Simulation summary

According to r²SCAN, MnRhPdCu in No. 28 has a formation energy from the elements of -0.25 eV/atom.
According to r²SCAN, Zr2Ni2Zn in No. 71 has a formation energy from the elements of -0.42 eV/atom.
At the r²SCAN level, BaPt2Al9 in No. 141 shows a formation energy from the elements of -0.55 eV/atom.
According to r2SCAN+rVV10, K2Tl2SnCl6 in C2/m has a formation energy from the elements of -1.57 eV/atom.
According to r2SCAN+U, V3OF7 in No. 20 has a formation energy from the elements of -3.02 eV/atom.
According to r²SCAN, CaPb2TeO6 in No. 14 has a formation energy from the elements of -1.72 eV/atom.
At the r²SCAN level, CsPtNpO6 in No. 74 shows a formation energy from the elements of -1.91 eV/atom.
At the r²SCAN level, Ca2LaNbO6 in No. 146 shows a formation energy from the elements of -3.31 eV/atom.